| formula | case | method | remark | log10 of the uptake rate on Ru(0001) over that on dried SiO2 (150 °C) | log10 of the uptake rate on Ru(0001) over that on dried SiO2 (250 °C) |
|---|---|---|---|---|---|
| bare Ru(0001) versus dried amorphous SiO2, with strained, exposed Si and 1.4 free OH per nm² | initial uptake of tricarbonyl(trimethylenemethane)ruthenium after the inhibitor aniline (100 Pa; a layer with a one-molecule gap in each cell wherever it stays), precursor supplied at 10 Pa | transition-state theory on r2SCAN+rVV10 (no better than guessing on published processes) | this method missed its lab check on sticking probabilities; first steps on ideal surfaces, not a film's selectivity; one patch of a glass that a learned potential made; the slab has a lower form; this approach missed its lab check on selectivity; uptake on Ru(0001) may be too high | 10.5 | 10.1 |